Calculated properties

Compound & Space group & Theory & Remark & Energy of mixing from Mg2STe and Mg2SeTe in the P-6m2 structure [meV/atom] \\
\hline
Mg$_6$SeS$_2$Te$_3$ & P$\bar{6}$2m & r2SCAN+D3(BJ) & doubtful: it includes the strain energy of another functional's geometry & 0.175 \\